Calculated properties

Formula	Space group	System	Theory	Remark	Result
NTe	Cmcm, #63	-	rev-vdW-DF2	-	density 6.231 g/cc; lattice constant a 3.341 Å; unit-cell edge length b 10.60 Å
BiBr3	P21/c	-	PBE0@PBE	-	calculated minimum direct energy gap 4.124 eV
BeMnS2	I-42d	at 1.5 GPa	PBEsol+DMFT	-	maximum dynamically screened moment of a d shell in the paramagnetic state 4.755 μB; largest instantaneous d-shell magnetic moment 4.780 μB
ScNb3C2P2	P3m1, #156	-	vdW-DF3-opt1	-	formation enthalpy -1.0 eV/atom
Ba2CPNIBr	Pm	-	r²SCAN	-	formation enthalpy -1.4 eV/atom
Au2SiSe3	Cmc21	-	MVS	-	electron effective mass 0.43 m0
Zr6AgSn	Pm-3, #200	-	r²SCAN	-	formation enthalpy -0.2 eV/atom
BaYCuS2Te	Cmcm, #63	keeping the BaLaCuS2Te lattice	HSE	-	calculated minimum direct energy gap 1.513 eV
C4Cl3CoO4Si	R3	-	r²SCAN+D3(BJ)	without LO-TO splitting	highest phonon wavenumber at q = 0 (without LO–TO splitting) 2164 cm⁻¹
GeSn3S6Te2	P3m1, #156	-	DFT-LDA	doubtful: it includes the strain energy of another functional's geometry	formation enthalpy -0.4 eV/atom
Zr3NbIn2C2	P3m1, #156	-	SevenNet-l3i5 (machine-learned potential)	-	C44 49.19 GPa; Hill-averaged Poisson ratio 0.302; speed of sound (longitudinal, polycrystalline) 5.136 km s⁻¹; transverse sound velocity v_t of the polycrystalline aggregate 2.733 km s⁻¹; Debye temperature Θ_D from the average sound velocity 347.1 K
Pt2Co3Ni2Al7	P2/m, #10	shear strain of +3% between the [010] and [100] directions	PBEsol+DMFT	-	calculated bandgap energy 0.0 eV
Ba2Mg6In	P-3m1, #164	-	HSE	-	DOS near E_F (about ±0.2 eV) 0.494 states/eV per atom; C11 35.67 GPa; C12 20.50 GPa; C13 23.66 GPa; C33 31.91 GPa; C44 12.43 GPa
IrNi5	C2/m, #12	-0.8% uniaxial deformation along [001]	r²SCAN	-	magnetic moment per atom 0.8 μ_B/atom
ReSn3S6Se2	Pm	-	MGGAC	-	calculated bandgap energy 0.0 eV
Ag2ZnSiSSe3	Cm, #8	+2.4% (001) biaxial strain, out-of-plane dimension fixed	GGA-PBEsol	-	electron effective mass 0.10 m0